Simulation summary

* Ca2B2SiO7 [P-421m, #113], (100) face, film thickness 3.5 Å: DFT-HSE06 ionization energy 7.00 eV